Computed values

* CdLiRbTe2 (I-4m2): PET-OMat-S (machine-learned potential) Voigt–Reuss–Hill shear modulus 7.86 GPa, isotropic Young's modulus in the Voigt–Reuss–Hill (VRH) scheme 20.49 GPa, ν_VRH 0.304, aggregate compressional wave velocity V_P 2.477 km/s, polycrystalline shear wave velocity 1.313 km/s, Debye characteristic temperature from elastic data 135.5 K
* Ba2Pd5B4 (C2/m), Ga substituting for B (9-fold site), 1 in 12: r²SCAN energy of substitution 0.8 eV